First-principles data

the gas-phase dissociation TiCl3(SMe) → TiCl3 + SMe was studied in r2SCAN-D4//ωB97X-D3(BJ) (remark: not checked against measurements), where its bond dissociation energy at 0 K equals 2.90 eV.
Within ωB97M-V//ωB97X-D3(BJ), the gas-phase dissociation PH(NMe2) → P(NMe2) + H (remark: not checked against measurements) is found to have a bond dissociation energy at 0 K of 3.10 eV.
the gas-phase dissociation SnMe2F → SnMeF + CH3 was studied in CCSD(T)//ωB97X-D3(BJ) (remark: not checked against measurements), where its bond dissociation energy at 0 K equals 1.27 eV.
the reaction Ru(OAc)3(g) → Ru(OAc)2(g) + OAc(g) was studied in PBE0-D3(BJ)//ωB97X-D3(BJ) (remark: not checked against measurements), where its bond dissociation energy at 0 K equals 3.15 eV.